First-principles data

hybrid DFT (HSE06) predicts that cubic Ta3Sr4NaO12 (#229) has a crystal density of 6.864 g/cm^3, a mean nearest-neighbor separation of 2.141 Å, a length of lattice vector a of 8.124 Å and an average distance from Sr to its 12 nearest neighbors of 2.874 Å.